DFT results

When a (11-20) slab of copper gallium ditelluride (CuGaTe<sub>2</sub>) (P3m1) (4.2 Å film) is calculated with hybrid DFT (HSE06) (remark: doubtful: this k-mesh is coarse for a metal), the valence band maximum below the vacuum level is 5.72 eV. When the (100) surface of RbLi2F3 (I4/mmm) (7.7 Å film) is calculated with MS-B86bl, the valence band maximum below the vacuum level is 6.67 eV. We ran HSEsol on a freestanding sheet of ZrTi<sub>2</sub>Sn<sub>2</sub>Se<sub>10</sub> and found that its valence band maximum below the vacuum level is 6.21 eV. When a (11-20)-oriented film of radium oxide (RaO) (about 12 Å thick, with Sr for the outermost Ra) is calculated with DFT (PBEsol), the valence band maximum below the vacuum level is 2.56 eV. When Cu<sub>2</sub>HfS<sub>3</sub>(110) (C2/m) (3.6 Å film) is calculated with DFT (PBEsol), the valence band maximum below the vacuum level is 5.42 eV. We ran hybrid DFT (HSE06) on the (110) surface of NaBH4 (P42/nmc) (9.0 Å film) and found that its valence band maximum below the vacuum level is 7.96 eV. We ran r2SCAN+D3(BJ)-ATM on a freestanding sheet of GeBiTe<sub>3</sub> (P-31m) (4 layers) and found that its valence band maximum below the vacuum level is 5.12 eV. When Ba<sub>2</sub>Zn<sub>2</sub>PAsO(010) (Cm) (8.1 Å film) is calculated with DFT (PBEsol), the valence band maximum below the vacuum level is 3.77 eV. When Na<sub>3</sub>H<sub>2</sub>I(010) (Immm) (9.4 Å film) is calculated with WC, the valence band maximum below the vacuum level is 4.88 eV. We ran DFT (r2SCAN) on Al<sub>5</sub>P<sub>3</sub>Sb<sub>2</sub>(100) (Imm2) (4.1 Å film) and found that its valence band maximum below the vacuum level is 5.89 eV. When Sc<sub>2</sub>CSe(11-20) (R3m) (5.6 Å film) is calculated with hybrid DFT (HSE06), the valence band maximum below the vacuum level is 4.10 eV. When a (001)-oriented film of Lu<sub>2</sub>ZrO<sub>5</sub> (about 11 Å thick (on the ordered crystal's own axes), with Sc for the outermost Lu) is calculated with HSE12s+SOC, the valence band maximum below the vacuum level is 6.45 eV.